Q: What does HSE06-D3(BJ)//r2SCAN+rVV10 give for the reaction Ge-O-H* + Sn(NMe2)4 → Ge-O-Sn(NMe2)3* + HNMe2 (next cycle's ligand exchange; following O-H* + GeCl4 → O-GeCl3* + HCl and then O-GeCl3* + H2O → O-GeCl2(OH)* + HCl and then O-GeCl2(OH)* + H2O → O-GeCl(OH)2* + HCl and then O-GeCl(OH)2* + H2O → O-Ge(OH)3* + HCl; the grafted Ge is bonded to one O of the surface) on (101)-oriented alpha-cristobalite SiO₂ with a silanol number of 4.9 OH/nm2 (all single silanols) (1.63 nm² surface cell) (remark: r2SCAN+rVV10 missed its lab check on barriers; a lower path may exist)?
A: The Ea (from the adsorbed state) is 0.51 eV, the energy of the transition state with respect to the infinitely separated reactants is -1.07 eV, the E(TS) − E(adsorbed products) is 0.77 eV and the overall ΔE‡ including the desorption step (greatest rise from any state to any that follows it) is 0.67 eV.

Task: estimate the GGA-PBEsol result for interstitial F at the coincidence interface of tetragonal MoSi2(110) with TiN(001) (1.06 nm² of interface per solute atom, surface cell ratio 6:12, relative rotation 1.7°, residual TiN strain 2.7% / -3.8%) (remark: not checked against measurements; an idealized interface, with no sites tried inside the TiN).
Answer: energy of the solute at its most stable segregation site minus that at an interstitial site in bulk MoSi₂ -3.92 eV

Q: What does HSE06 on r2SCAN geometries give for a Zn atom (bonded to 4 O; 2.98 Å from the defect) at interstitial H (charge +1; as a hydroxyl; nearest metals Zn at 2.4 Å, Zn at 2.5 Å, In at 2.6 Å, Zn at 2.6 Å and Zn at 3.0 Å) in amorphous In-Zn-O with In:Zn = 2:1 (remark: such values missed their lab check; a learned potential made the glass; the sign means little, as η is near 1)?
A: The zinc-67 quadrupolar coupling C_Q is -18.6 MHz.

Task: estimate the rev-vdW-DF2 result for the band of the Si-H stretch of SiH bonded to three Si (2 modes per cell) at the reacting site after the step B2H6(g) → BH3* + BH3(g) (at two neighbouring top atoms (bare Si and bare Si)) on H/Si(111) (H-capped everywhere but the reacting site) (1.2 nm² supercell) (remark: the product may have lower forms).
Answer: mean harmonic wavenumber weighted by IR intensity 2098 cm⁻¹

Task: estimate the HSE06 result for an O vacancy near the interface of amorphous La2O3 on amorphous SiO2 (2.4 Å into the amorphous La2O3 from interface 1, at a site bonded to 3 La) (remark: one site in one model; the glass itself may hold the carrier; this method missed its lab check; includes rebonding).
Answer: vertical transition level relative to the a-La₂O₃ valence band maximum, q = +1 → 0 4.58 eV, reorganisation energy released in charge state 0 after vertical charge transition from +1 0.70 eV, vertical transition level relative to the a-La₂O₃ valence band maximum, q = 0 → +1 3.13 eV, reorganisation energy released in charge state +1 after vertical charge transition from 0 0.74 eV and 1D configuration coordinate offset ΔQ, charge states +1/0 5.2 amu^½ Å

Task: estimate the HSE06 result for Bi on Al's site in GaAl7N8 (Cm) (an ordered alloy, on the 4b site with 4 N neighbours at a mean 1.89 Å, with the pure elements as reservoirs) (remark: not checked against measurements).
Answer: E_f(q = -2, EF = E_VBM) 17.37 eV

Q: What does DD-r2SCAN give for the vacancy-As pair (V_{Ga}–As_{Ga}) in gallium(III) arsenide (GaAs) (total spin moment of 1 μB in the 0 charge state and 0 μB in the -1 charge state) (remark: such values missed their lab check)?
A: The vertical emission energy for radiative electron capture at charge state 0 is 0.78 eV and the vertical photoionization energy for hole emission from charge state 0 is 0.56 eV.

Q: What does r2SCAN+rVV10 give for an Al atom (bonded to 3 C, and to N of the surface) of intact adsorbed AlMe3 on TiN(111), with a full layer of NH in the places of the next N (coverage 1.08 per nm²) (remark: an idealized termination)?
A: The minimum Al–C bond length is 2.00 Å, the longest Al–C bond is 2.01 Å, the r(Al_ads–N_surf) is 2.04 Å and the vertical distance above the highest heavy atom of the adsorbate-free surface is 2.2 Å.

Q: What does PBE0-D3(BJ)/SMD//B3LYP-D4 with 12 explicit outer waters give for the formation of [Hf(C₆H₄NO₂)(OH)₃(H₂O)₂] and H₂O from [Hf(OH)₄(H₂O)₂] and C₆H₅NO₂ in aqueous solution (ligand, in any protonation state: picolinate) (remark: not checked against measurements, and ωB97M-V/SMD's mean absolute error on binding constants is 2.5 log units)?
A: The log Keq at 25 °C is 4.3.

Task: estimate the rev-vdW-DF2 result for the transition state for Si diffusion into the ferromagnetic Ni(100) surface (1.8 Si/nm², most stable surface site ↔ most stable subsurface site at 2.15–4.3 Å depth) (remark: the saddle leads to a state with a displaced host atom).
Answer: height of the silicon atom over the uppermost atoms of the pristine surface -3.68 Å, Si–Ni NN distance 2.04 Å, atoms-in-molecules (AIM) charge of silicon 1.15 e and change in slab magnetic moment -2.6 μ_B

Q: What does GGA-PBEsol give for polar o-HfO₂ co-doped on the cation sublattice with Y (12.5%) and W (6.25%) (fully relaxed, one Hf₂₆Y₄W₂O₆₄ special quasirandom structure (SQS), single-domain, x_1 along the long axis and x_3 along P, with P referenced to fluorite) (remark: not checked against measurements)?
A: The elastic stiffness C11 is 321 GPa, the elastic stiffness C22 is 357 GPa, the elastic stiffness C33 is 357 GPa, the elastic stiffness C23 is 119 GPa, the elastic stiffness C13 is 99 GPa and the elastic stiffness C12 is 124 GPa.

Task: estimate the DD-PBE0 on HSE06 geometries result for La on Zr's site next to Ti on Zr's site in monoclinic ZrO2 (P21/c) (charge -2, spin 1/2, about C1 symmetry, nucleus: Ti with 7 O at 1.92 to 2.66 Å, part of the defect and with the most spin) (remark: transition-metal guests' couplings missed their lab check; the orbital term is left out, and may be large).
Answer: ⁴⁷Ti anisotropic hyperfine coupling b (A∥ = a + 2b) -15.7 MHz

Task: estimate the rev-vdW-DF2 result for the reaction Ti(N(CH3)2)2Cl2* → Ti(N(CH3)2)Cl2* + N(CH3)2* on Si/Ti-terminated C54-TiSi2(131) (axes a < b < c) (remark: it probably has a faster way to split).
Answer: Ti-N bond length in the transition state (breaking bond) 2.80 Å, ν_imag of the transition state (magnitude, slab frozen) 171 cm⁻¹, transition-state net Bader charge of the adsorbate -0.89 e and zero-point vibrational energy correction to the forward reaction barrier -0.01 eV

Q: What does r²SCAN give for Au on Ga's site in zinc-blende GaP (F-43m) (in its lowest form at each charge) (remark: the spin is unsure; not checked against measurements)?
A: The (0/-1) charge transition level above the VBM is 0.41 eV, the pressure coefficient of the (0/-1) transition level relative to the valence band maximum is -1 meV/GPa and the shift per unit pressure of the (0/-1) trap depth measured from the conduction band edge, EC − ET is -18 meV/GPa.

Task: estimate the r²SCAN result for a Ga atom (bonded to 4 O; 3.84 Å from the defect) at an O vacancy holding one H (charge -1; as H on metal; the missing O was bonded to 3 Ga; nearest metals Ga at 1.6 Å, In at 2.2 Å, Ga at 2.3 Å, Ga at 2.9 Å and Ga at 3.4 Å) in amorphous In-Ga oxide (In:Ga = 1:2) (remark: such values missed their lab check; a learned potential made the glass; metals trap two of the electrons, and in HSE06 such forms are almost never as stable as charge +1).
Answer: C_Q(⁷¹Ga) 17.7 MHz and quadrupolar asymmetry 0.65

Q: What does HSE06 on r2SCAN geometries give for an H atom (neighbours Ga at 1.54 Å (which has 3 O), Zn at 2.20 Å (4 O); nearest O at 2.43 and 2.56 Å) at an O vacancy holding one H (charge -1; as H on metal; the missing O was bonded to 2 Ga and 1 Zn; nearest metals Ga at 1.7 Å, Zn at 1.9 Å, Ga at 2.5 Å, Zn at 3.2 Å and Ga at 3.3 Å) in amorphous In-Ga-Zn oxide (In:Ga:Zn = 1:3:6) (remark: such values missed their lab check, which had only other elements; a learned potential made the glass; it may ionize in a larger cell; metals trap two of the electrons, and in HSE06 such forms are almost never as stable as charge +1)?
A: The C_Q(²H) is 0.081 MHz and the quadrupolar asymmetry is 0.08.

Q: What does r²SCAN give for an interstitial N atom in ordered inverse spinel dizinc stannate (P4₁22) (remark: the spin is unsure; a lower state may be missing)?
A: The μ_N in the PAW sphere at defect charge state q = +1 is 0.63 μ_B and the μ_N in the PAW sphere at defect charge state q = 0 is 0.47 μ_B.

Task: estimate the r²SCAN result for mode I cleavage on (0001) in scandium (Sc) (P6₃/mmc) (interlayer spacing 2.59 Å at the cleavage plane) (remark: a lower, probably false magnetic state was set aside).
Answer: traction at a rigid opening displacement of 1.05 Å 11.4 GPa, traction at a rigid opening displacement of 1.4 Å 10.4 GPa, traction at a rigid opening displacement of 1.9 Å 8.22 GPa, traction at a rigid opening displacement of 2.6 Å 5.33 GPa and traction at a rigid opening displacement of 3.6 Å 2.24 GPa

Task: estimate the DD-PBE0 on HSE06 geometries result for Mn on Ga's site next to interstitial F in wurtzite GaN (P63mc) (charge -1, spin 2, about Cs symmetry, nucleus: F with 1 Mn at 1.82 Å and 2 Ga at 2.04 Å, part of the defect, 1.82 Å from the atom with the most spin).
Answer: isotropic ¹⁹F hyperfine coupling constant 5.51 MHz, ¹⁹F dipolar hyperfine coupling T (A∥ = A_iso + 2T) -10.2 MHz and site spin magnetisation (Voronoi-cell integration) 0.011 electrons

Task: estimate the RPBE on rescaled rev-vdW-DF2 geometries result for outward N diffusion at the Si-terminated h-MoSi₂(101̄1) surface (N coverage 9.8 nm⁻² (7 per cell), least strongly bound atom, lowest-energy site at depth 2.15–4.3 Å → lowest-energy subsurface site at depth ≤ 2.15 Å, others stay on the surface) (remark: not checked against measurements; the layer reconstructs the surface, and other reconstructions may be lower; a whole plane shifted sideways, so it may depend on the slab's size; not the effective barrier, as the route passes a lower minimum that would trap the atom).
Answer: energy of the saddle point relative to the starting site, without zero-point energy 0.23 eV

Q: What does r²SCAN give for the 11 non-hydroxyl O atoms (those within 4 Å of the defect) at interstitial H (charge +1; as a hydroxyl; nearest metals In at 2.5 Å, In at 2.6 Å, In at 2.7 Å, In at 2.8 Å and In at 2.9 Å) in amorphous-phase In₂O₃ (remark: not checked against measurements; a learned potential made the glass; without the cell's charged background, about 0.2 eV higher per unit of positive charge)?
A: The mean initial-state O 1s core-level shift (CLS) in binding energy vs. the same atoms without the defect is 0.16 eV.

Task: estimate the ωB97X-D3(BJ) result for gaseous Ti(tBu)(OMe)3⁻ (doublet, anion of: (tert-butyl)trimethoxotitanium).
Answer: Ti Hirshfeld charge 0.46 e, net Hirshfeld charge on the tert-butyl fragment -0.39 e, q_min (Hirshfeld, one OMe ligand) -0.38 e, maximum Hirshfeld group charge q(OMe) of an individual methoxo ligand -0.35 e, Hirshfeld spin density on Ti 0.89 and tBu Hirshfeld spin population 0.03

Q: What does r²SCAN give for an O atom (bonded to 1 In and 2 Ga at 1.84 to 2.16 Å) in non-crystalline In–Ga–Zn oxide with [In]:[Ga]:[Zn] = 1:4:1 (undefected host, quenched structure no. 5) (remark: such values missed their lab check; a learned potential made the glass)?
A: The ¹⁷O C_Q is 6.12 MHz and the quadrupolar asymmetry is 0.03.

Task: estimate the binary-encounter-Bethe (BEB) theory on G0W0 levels//ωB97X-D3(BJ) result for gaseous Sn(NH2)2 (name: diamidotin) (remark: not checked against measurements).
Answer: σ_ion (total, electron impact, 10 eV) 0.325 Å², σ_ion (total, electron impact, 12 eV) 1.31 Å², σ_ion (total, electron impact, 15 eV) 2.76 Å², σ_ion (total, electron impact, 20 eV) 5.09 Å², σ_ion (total, electron impact, 30 eV) 8.03 Å² and σ_ion (total, electron impact, 50 eV) 10.1 Å²

Q: What does rev-vdW-DF2 give for the reaction C2H4* → CH2CH* + H* on Al-terminated Ni2Al3(10-11) (remark: this method missed its lab check)?
A: The transition-state energy relative to the adsorbed reactant is 1.35 eV and the apparent activation energy relative to the gas-phase reactant is -0.30 eV.

Task: estimate the harmonic transition-state theory on optB88-vdW//rev-vdW-DF2 result for the reaction acac* → CH3CCHC(CH3)O* + O* on Co/Si-terminated CoSi2(110) (acac: acetylacetonate) (remark: the same calculation in rev-vdW-DF2 missed its lab check on barriers).
Answer: log10(kf/s⁻¹) at 200 °C 7.2, log10(kf/s⁻¹) at 300 °C 8.2, log10(kf/s⁻¹) at 400 °C 8.9 and common logarithm of the rate constant of the back reaction in s⁻¹ per site, at 300 °C and unit coverages -3.4

Q: What does r2SCAN with HSE06 band edges give for Ru on the In site in ordered In₀.₂₅Al₀.₇₅P (P4̄3m) (chemically ordered alloy, elemental reservoirs (Δμi = 0 for all species)) (remark: not checked against measurements)?
A: The formation energy with the Fermi level at midgap is 1.98 eV and the equilibrium charge state for a mid-gap Fermi level is 1 e.

Q: What does r²SCAN give for Cu in place of Si at the coincidence heterointerface of tetragonal MoSi₂(110) and O-terminated trigonal α-quartz SiO₂(0001) (most favorable segregation site, 1 solute per 1.59 nm², supercell with 9:7 surface cells, rotation angle 19°, in-plane strains in SiO₂ of 4.4% and 4%) (remark: an idealized interface, with no sites tried inside the SiO2; the partner has distorted)?
A: The d_min(Cu-Si) at the Cu solute is 2.35 Å, the d_min(Cu-Mo) at the Cu solute is 2.57 Å, the d_min(Cu-O) at the Cu solute is 3.18 Å, the Bader partial charge of the Cu impurity atom is -0.23 e and the atomic volume of the Cu solute (Voronoi) is 16.1 Å^3.

Task: estimate the harmonic transition-state theory on RPBE//rev-vdW-DF2 result for the dissociation of adsorbed Si₃H₈ into adsorbed SiH₃SiHSiH₃ and H on CH₂CHCH₂-precovered Ni/Si-terminated NiSi(111) (1.7 CH₂CHCH₂/nm²) (1.16 nm² surface supercell) (remark: getting through the layer probably has a higher barrier).
Answer: common logarithm of the rate constant of the back reaction in s⁻¹ per site, at 300 °C and unit coverages -0.3 and base-10 logarithm of the reaction probability per incident gas molecule at 300 °C, if not blocked by the layer -10.3

Task: estimate the rev-vdW-DF2 result for I* on Si-terminated Mo₃Si(110) with Mo preadsorbed at a coverage of 17.7 nm⁻² (1.35 nm² surface supercell).
Answer: net adsorbate charge (Bader partitioning of the electron density) -0.45 e, adsorbate-induced work function change 0.10 eV and highest adsorbate normal-mode frequency (harmonic approximation) 127 cm⁻¹

Q: What does RPBE on r2SCAN+rVV10 geometries give for one Ag atom on free-standing pristine monolayer 1H-WSe₂, at 4% biaxial tension (remark: not checked against measurements)?
A: The penetration barrier through the sheet from the landing site is 2.84 eV.

Task: estimate the r²SCAN result for vacancy-assisted Ru migration in titanium monosilicide (TiSi) (Pnma) (substituting for Ti, with an Ti vacancy partner, cell setting b < c < a, rich conditions bounded by the elemental phases or by spontaneous vacancy formation, other compounds neglected) (remark: this method missed its lab check; diffusion in real samples may be far faster).
Answer: Ti-rich activation energy for diffusion via equilibrium vacancies 6.21 eV and Si-rich activation energy for diffusion via equilibrium vacancies 4.60 eV